According to r²SCAN+rVV10, Ag2Te2S (space group C2/m) has an average QTAIM charge of Ag of 0.27 e, an average QTAIM charge of Te of 0.04 e and an average QTAIM charge of S of -0.62 e. At the r²SCAN+U level, RaMoF5 (space group P212121, No. 19) shows an average QTAIM charge of Ra of 1.80 e, an average QTAIM charge of Mo of 2.14 e and an average QTAIM charge of F of -0.79 e. According to r2SCAN, Sr3Pd3Si (space group C2/m, No. 12) has an average QTAIM charge of Sr of 1.31 e, an average QTAIM charge of Pd of -1.31 e and an average QTAIM charge of Si of -0.02 e. At the r²SCAN+U level, Zn2CrTa2O8 (space group P-1, No. 2) shows an average QTAIM charge of Zn of 1.36 e, an average QTAIM charge of Cr of 1.58 e, an average QTAIM charge of Ta of 2.98 e and an average QTAIM charge of O of -1.28 e. According to r²SCAN+rVV10, Li2PaI8 (space group C2/m, No. 12) has an average QTAIM charge of Li of 0.89 e, an average QTAIM charge of Pa of 2.13 e and an average QTAIM charge of I of -0.49 e. At the r2SCAN level, Sr3Pt3Al2 (space group Pnma, No. 62) shows an average QTAIM charge of Sr of 1.35 e, an average QTAIM charge of Pt of -2.41 e and an average QTAIM charge of Al of 1.58 e. At the r2SCAN level, Ni3Cu (space group I4/mmm) shows an average QTAIM charge of Ni of -0.01 e and an average QTAIM charge of Cu of 0.04 e. According to r2SCAN, Y2Ni3Ga6 (space group P-62m, No. 189) has an average QTAIM charge of Y of 1.74 e, an average QTAIM charge of Ni of -0.86 e and an average QTAIM charge of Ga of -0.15 e. At the r2SCAN level, Ca3HfTa3N8 (space group R-3m) shows an average QTAIM charge of Ca of 1.43 e, an average QTAIM charge of Hf of 2.32 e, an average QTAIM charge of Ta of 2.51 e and an average QTAIM charge of N of -1.77 e. According to r2SCAN, Mg16Al13 (space group R3m) has an average QTAIM charge of Mg of 1.38 e and an average QTAIM charge of Al of -1.70 e. At the r2SCAN level, Ga2Al2GeO8 (space group C2/m, No. 12) shows an average QTAIM charge of Ga of 2.03 e, an average QTAIM charge of Al of 2.57 e, an average QTAIM charge of Ge of 2.57 e and an average QTAIM charge of O of -1.47 e. According to r2SCAN, Ag5Au2Zn (space group Pbam, No. 55) has an average QTAIM charge of Ag of 0.08 e, an average QTAIM charge of Au of -0.45 e and an average QTAIM charge of Zn of 0.50 e.